Simulation summary

Ta₄Nb₃ (space group R-3m) was studied in DFT (r2SCAN), where its bulk modulus K equals 191 GPa.
ZrPt₂Zn₂ (space group I4/mmm) was studied in DFT (r2SCAN), where its nearest-neighbour spacing d(Zn–Zn) equals 2.53 Å, its Pt–Zn nearest-neighbor distance equals 2.63 Å and its Zr–Pt nearest-neighbor distance equals 2.86 Å.